First-principles data

optB86b-vdW run on AlZn2Au8 (space group C2/m) finished: average DOS within approximately ±0.4 eV of the Fermi level = 0.273 states/eV per atom
PBEsol run on TaNbSe5 (space group P4/nmm) finished: average volume per atom = 28.5 Å3/atom
SCAN+rVV10 run on MnTe5F (space group P-1) finished: net magnetic moment μ = 0.58 μB per atom
HSE12s run on Nb2Rh2GaBi (space group I-42d) finished: B_0 = 174 GPa
MACE-MPA-0 (machine-learned potential) run on PdFe7 (space group Pmmm) (remark: without LO-TO splitting) finished: highest-frequency Γ mode without LO–TO splitting = 265 cm⁻¹
HSE06 run on AlInAsSb (space group P4/mmm) finished: average DOS within approximately ±0.2 eV of the Fermi level = 0.462 states/eV per atom, Fermi velocity averaged over the Fermi surface = 8.290 10⁵ m/s
mBEEF run on Mn2S3 (space group R-3c), P = 6 GPa finished: calculated bandgap = 0.00 eV
PBEsol run on BiLu2O2 (space group I4/mmm) finished: minimum optical phonon frequency ω_min at the Γ point (imaginary modes negative) = 52.69 cm⁻¹